DFT results

Task: estimate the TASK result for ordered MgTe0.25Se0.75 [P-43m].
Answer: conduction-band effective mass 0.33 mₑ

Task: estimate the GGA-PBEsol result for Na2HfMoO6 [R3] (remark: doubtful).
Answer: conduction-band effective mass 0.58 mₑ

Q: What does GGA-PBE give for KLaTi2O6 [P4/mmm] (+3% biaxial strain parallel to (100)) (remark: doubtful)?
A: The conduction-band effective mass is 0.59 mₑ.

Task: estimate the LAK result for SnC7 [P-43m].
Answer: conduction-band effective mass 0.41 mₑ

Q: What does GGA-PBE give for indium disilicate [Fd-3m] (in the In2Ge2O7 lattice)?
A: The conduction-band effective mass is 0.20 mₑ.

Q: What does r²SCAN give for GeSi2O6 [C2] (-0.5% biaxial strain parallel to (001))?
A: The conduction-band effective mass is 0.52 mₑ.

Task: estimate the DFT-LDA result for ordered WSe0.25Te1.75 [P3m1] (remark: doubtful).
Answer: conduction-band effective mass 0.45 mₑ

Task: estimate the WC result for zinc silicon nitride [R3m].
Answer: conduction-band effective mass 0.22 mₑ